Simulation summary

LaYPd3 in Cmcm by r2SCAN → La 5d PDOS per atom integrated over occupied states 1.9, occupied La 5d band center relative to the Fermi level -2.51 eV, La 4f PDOS per atom integrated over occupied states 0.2, occupied La 4f band center relative to the Fermi level -2.28 eV, Y 4d PDOS per atom integrated over occupied states 1.8, occupied Y 4d band center relative to the Fermi level -2.40 eV
LiRu2B2 in No. 127 by r2SCAN → imaginary part of the interband dielectric function at 0.5 eV 25, imaginary part of the interband dielectric function at 0.75 eV 29, imaginary part of the interband dielectric function at 1 eV 20, imaginary part of the interband dielectric function at 1.25 eV 15, imaginary part of the interband dielectric function at 1.5 eV 22, imaginary part of the interband dielectric function at 2 eV 23
C10H16Br4Se in No. 15 by r²SCAN+rVV10 → average C Bader charge -0.03 e, average H Bader charge 0.05 e, average Se Bader charge 0.67 e, average Br Bader charge -0.29 e
Rb2KInSb2 in No. 72 by r²SCAN+rVV10 → In 5p PDOS per atom integrated over occupied states 1.9, Sb 5s PDOS per atom integrated over occupied states 1.7, occupied Sb 5s band center relative to the valence band maximum -8.05 eV, Sb 5p PDOS per atom integrated over occupied states 4.2, occupied Sb 5p band center relative to the valence band maximum -1.00 eV
LiBaNiF6 in No. 9 by r²SCAN+U → E_f -2.96 eV/atom
C14H14CdN4O4 in Iba2 by r²SCAN+rVV10 → DOS effective mass md* of the conduction band 8.1 m₀, Nc at room temperature 5.8e+20 per cm³, gap to the next-higher conduction band 0.00 eV, mh 3.5 m₀, hole density-of-states effective mass 6.9 m₀, 300 K effective density of valence-band states NV 4.5e+20 per cm³
PuGa2 in P6/mmm by r2SCAN → average Pu Bader charge 1.05 e, average Ga Bader charge -0.52 e
Co3Se4O10Cl2 in No. 12 by r²SCAN+U → slope of Eg versus pressure -38.9 meV/GPa, calculated change in band gap per unit volumetric strain 1.58 eV, calculated aV (lowest direct gap) 0.65 eV, d ln M/d ln V 0.03, bulk modulus −V(∂P/∂V) 40.6 GPa
RaCO3 in No. 62 by r2SCAN → E_f -2.39 eV/atom
Cu2FeSiS4 in No. 121 by r2SCAN → basal-plane hole effective mass 6.0 m₀, hole effective mass along the c axis 6.1 m₀
Ti5Zn in P-62m by r2SCAN → electric field gradient Vzz at Zn 0.10 ×10²¹ V/m², EFG asymmetry parameter η at the Zn site 0.00, absolute value of the nuclear quadrupole coupling constant of zinc 0.296 MHz, maximum zinc nuclear quadrupole resonance (NQR) frequency 0.089 MHz
Ba5In5Si in No. 187 by r2SCAN → cell volume per atom 35.4 Å³ per atom
LaMg2Ir in No. 63 by r2SCAN → cell volume per atom 23.0 Å³ per atom
LuInF6 in No. 225 by HSE06 → calculated minimum direct energy gap 8.13 eV, calculated Eg^SOC 7.80 eV, calculated SOC-corrected minimum direct gap 8.01 eV
TbPd2Ge2 in No. 139 by r2SCAN → intensity reflection coefficient at 450 nm 39 %, intensity reflection coefficient at 550 nm 44 %, intensity reflection coefficient at 633 nm 56 %, intensity reflection coefficient at 650 nm 57 %
CoNi7 in P-6m2 by r2SCAN → average Bader volume per Co atom 10.3 Å3, average Bader volume per Ni atom 10.6 Å3